Simulation summary

| crystal | system | method | remark | atomic layer deposition window, upper temperature (scanned 50–400 °C) [°C] |
|---|---|---|---|---|
| thermal ALD of Rh on Rh(111) from [RhCl(PF3)2]2, then N2H4 | doses: 10 Pa for 2 s then 100 Pa for 10 s, with 5 s purges | a mean-field microkinetic model on optB88-vdW//rev-vdW-DF2 (worse than guessing on published processes) | this model missed its lab check | 275 |